Calculated properties

- O vacancy near the amorphous Al2O3/amorphous SiO2 interface, a-SiO2 side, 0.1 Å from interface 2, local coordination 1 Al + 1 Si: HSE06 hybrid DFT (remark: one site in one model; a nearby site is lower; a lower state of another sort isn't counted; includes a wider rearrangement of the stack; not converged with the cell's size; this method missed its lab check) transition level above valence band of amorphous Al2O3 (+2/0) 1.74 eV, transition level below conduction band of amorphous Al2O3 (+2/0) 3.70 eV, transition level above valence band of amorphous SiO2 (+2/0) 2.22 eV, transition level below conduction band of amorphous SiO2 (+2/0) 5.25 eV